DFT results

[r2SCAN ΔSCF] quartz (silicon dioxide) [P3221], Ga_{Si}-Mg_{Si} associate, charge -1, atom: O with 1 O at 1.52 Å, 1 Ga at 1.97 Å and 1 Mg at 1.98 Å, 2.0 Å from the defect (remark: such values missed their lab check; less sure, as charge may have moved towards the hole): O 1s core-level shift relative to the perfect crystal = -0.05 eV, final-state relaxation contribution to the O 1s BE shift from the perfect-lattice value = -1.02 eV
[HSE06 ΔSCF] all-amorphous HfO2-on-InGaZn4O7 stack, O atom (bonded to 1 H at 0.99 Å, 1 Zn at 2.05 Å and 1 In at 2.15 Å; bonded to the added H; 3.4 Å into the amorphous InGaZn4O7 from the interface) at an O vacancy with added NH (charge +6; 1.6 Å into the amorphous InGaZn4O7 from the interface) in a stack (remark: atoms' shifts narrowly missed their lab check; one small model of the interface; includes a wider rearrangement of the stack; an unsure alignment; atoms move off their sites; the passivant doesn't stay bonded at the defect): O 1s XPS peak shift toward higher binding energy from the average position inside the amorphous InGaZn4O7 before the defect is introduced = 1.15 eV
[r2SCAN ΔSCF on HSE06 geometries] SiO2 on the polar faces of 4H-SiC, O atom (bonded to 2 Si at 1.64 to 1.66 Å with an angle of 163°; 3.5 Å from the defect's centre; 1.0 Å into the amorphous SiO2 from the interface at the Si face (0001) of 4H-SiC) at an O vacancy with added F (charge +1; 0.9 Å into the amorphous SiO2 from the interface at the Si face (0001) of 4H-SiC) in a stack (remark: atoms' shifts narrowly missed their lab check; one small model of the interface): change in the same atom's O 1s binding energy on introducing the defect = 0.46 eV
[HSE06 ΔSCF] all-amorphous Al2O3-on-In3GaZn2O8 stack, O atom (bonded to 2 Ga at 1.81 to 1.91 Å and 1 Zn at 1.94 Å; 2.7 Å from the defect's centre; 2.3 Å into the amorphous In3GaZn2O8 from the interface) at an O vacancy with added NH (charge +3; spin moment 1 μB; 1.0 Å into the amorphous In3GaZn2O8 from the interface) in a stack (remark: atoms' shifts narrowly missed their lab check; one small model of the interface; the mean of any spin-split line; includes a wider rearrangement of the stack; atoms move off their sites): change in the same atom's O 1s binding energy on introducing the defect = 0.49 eV
[LAK ΔSCF on r2SCAN geometries] amorphous phase of In-Ga-Zn-O with 2:2:1 cation stoichiometry, O atom (of a hydroxyl; neighbours In at 2.32 Å (which has 6 O), In at 2.34 Å (5 O), In at 2.35 Å (6 O); H at 0.989 Å; 0.99 Å from the defect) at interstitial H (charge +1; as a hydroxyl; nearest metals In at 2.7 Å, Zn at 2.9 Å, In at 3.0 Å, Zn at 3.0 Å and In at 3.0 Å) (remark: a learned potential made the glass; includes a lasting rearrangement of the glass; without the cell's charged background, about 0.2 eV higher per unit of positive charge): EB(O 1s) − ⟨EB(O 1s, defect-free film)⟩ = 0.42 eV
[PBEsol ΔSCF on HSE06 geometries] all-amorphous Hf0.5Zr0.5O2-on-SiO2 stack, O atom (bonded to 3 Zr at 2.00 to 2.22 Å; 2.2 Å from the defect's centre; 5.2 Å into the amorphous Hf0.5Zr0.5O2 from the interface) at an O vacancy (charge -2; 5.6 Å into the amorphous Hf0.5Zr0.5O2 from the interface) in a stack (remark: atoms' shifts narrowly missed their lab check; one small model of the interface; includes a wider rearrangement of the stack): O 1s XPS peak shift toward higher binding energy from the average position inside the amorphous Hf0.5Zr0.5O2 before the defect is introduced = -0.53 eV, O 1s core-level shift in the initial-state approximation, relative to the average for atoms inside the amorphous Hf0.5Zr0.5O2 in the absence of the defect = -0.37 eV, O 1s CLS, screening part (ref. mean line inside defect-free a-Hf0.5Zr0.5O2) = -0.16 eV
[RPBE ΔSCF on r2SCAN+rVV10 geometries] clean Cu(111) surface, O atom (bonded to H and C, and to Cu of the surface) of intact adsorbed tBuOH, surface concentration Γ = 1.14 nm⁻² (remark: not checked against measurements): core-level O 1s binding-energy shift (relative to O bonded to H and C in gaseous tBuOH, after adding the adsorbate-free surface's work function) = -0.94 eV
[r2SCAN ΔSCF on r2SCAN+rVV10 geometries] TiN(111) with NH adsorbed at 100% of the lattice positions that the next N atoms would occupy, O atom (bonded to H and C; accepting an H bond from N, donating an H bond to O) of intact adsorbed hexafluoroacetylacetone (enol), surface concentration Γ = 1.08 nm⁻² (remark: not checked against measurements; an idealized termination; a bond of the surface opens): core-level O 1s binding-energy shift (relative to O bonded to H and C in gaseous Hhfac, after adding the adsorbate-free surface's work function) = -4.43 eV, initial-state part of the O 1s shift (relative to O bonded to H and C in gaseous Hhfac, after adding the adsorbate-free surface's work function) = -2.85 eV, final-state (screening) part of the O 1s shift (relative to O bonded to H and C in gaseous Hhfac, after adding the adsorbate-free surface's work function) = -1.58 eV
[HSE06 ΔSCF] all-amorphous HfO2-on-InGa3Zn2O8 stack, O atom (bonded to 1 H at 0.97 Å, 1 Ga at 1.95 Å, 1 Hf at 2.25 Å and 1 In at 2.29 Å; bonded to the added H; 2.0 Å into the amorphous InGa3Zn2O8 from the interface) at a Ga vacancy with added 3 H (charge 0; 2.5 Å into the amorphous InGa3Zn2O8 from the interface) in a stack (remark: atoms' shifts narrowly missed their lab check; one small model of the interface): change in the same atom's O 1s binding energy on introducing the defect = 1.14 eV
[HSE06 ΔSCF] all-amorphous Al2O3-on-InGaZnO4 stack, added O atom (bonded to 1 O at 1.45 Å, 1 Ga at 1.87 Å and 1 In at 2.29 Å; 5.3 Å into the amorphous InGaZnO4 from the interface) at interstitial O (charge 0; 5.3 Å into the amorphous InGaZnO4 from the interface) in a stack (remark: atoms' shifts narrowly missed their lab check; one small model of the interface; includes a wider rearrangement of the stack): O 1s XPS peak shift toward higher binding energy from the average position inside the amorphous InGaZnO4 before the defect is introduced = 1.74 eV
[r2SCAN ΔSCF on HSE06 geometries] all-amorphous HfO2-on-In3GaZn2O8 stack, O atom (bonded to 4 Hf at 2.09 to 2.51 Å; 1.9 Å into the amorphous HfO2 from the interface) in a stack (remark: atoms' shifts narrowly missed their lab check; one small model of the interface): oxygen 1s binding energy minus its average over the interior of the amorphous HfO2 layer = 0.10 eV
[LAK ΔSCF on r2SCAN geometries] amorphous In2O3, O atom (neighbours In at 2.05 Å (which has 6 O), In at 2.14 Å (6 O), In at 2.24 Å (7 O), In at 2.57 Å (6 O)), quenched, defect-free, sample ID 6 (remark: not checked against measurements; a learned potential made the glass): EB(O 1s) − ⟨EB(O 1s, defect-free film)⟩ = -0.46 eV
[r2SCAN ΔSCF on HSE06 geometries] all-amorphous Al2O3-on-SiO2 stack, O atom (bonded to 3 Al at 1.83 to 1.86 Å; 2.4 Å from the defect's centre; 4.7 Å into the amorphous Al2O3 from the interface) at an O vacancy (charge 0; 3.7 Å into the amorphous Al2O3 from the interface) in a stack (remark: atoms' shifts narrowly missed their lab check; one small model of the interface): change in the same atom's O 1s binding energy on introducing the defect = 0.13 eV
[r2SCAN ΔSCF on r2SCAN+rVV10 geometries] bare θ-TaN(0001), ending in Ta, O atom (bonded to 3 Ta of the surface) of reacted HCOOH (split into CH2O (on Ta) and O (on Ta)), coverage 1.12 per nm² (remark: not checked against measurements; the surface is metastable, as it has a lower form; other products may be lower): BE(O 1s) + Φ(adsorbate-free surface) − BE(O 1s, O bonded to C in HCOOH gas) = -3.32 eV, O 1s BE shift, initial-state part (adsorbate-free surface WF added, reference: O bonded to C in gas-phase HCOOH) = 1.22 eV, O 1s BE shift due to final-state effects, referenced to O bound to C in HCOOH vapor (WF of the adsorbate-free surface added to the BE) = -4.54 eV
[HSE06 ΔSCF on r2SCAN+rVV10 geometries] hydroxylated monoclinic HfO2(-111) surface (2.3 terminal OH/nm², 2.3 bridging OH/nm²), O atom (in H2O2Zr; bonded to H and Zr) of the adsorbed product of the step O-H* + O-Zr(OH)3* → (O)2Zr(OH)2* + H2O (earlier: ZrCl4 binds at O-H and loses Cl as HCl, then H2O replaces the grafted group's Cl with OH, releasing HCl (three times)), surface concentration Γ = 0.76 nm⁻² (remark: not checked against measurements; the product may have lower forms): O 1s binding energy shift relative to O bonded to 2 H in gas-phase H2O = -2.86 eV
[HSE06 ΔSCF on r2SCAN+rVV10 geometries] amorphous Si3N4 slab terminated by NH2 (4.3 nm⁻²) and NH (4.3 nm⁻²), O atom (in a molecule with no bond to the surface; bonded to H and C; accepting an H bond from N, donating an H bond to N) of intact adsorbed EtOH, surface concentration Γ = 0.86 nm⁻² (remark: not checked against measurements; one small patch, and a learned potential made the glass; the surface is metastable, as it has a lower form): O 1s CLS vs. O bonded to H and C in gas-phase ethanol = -2.38 eV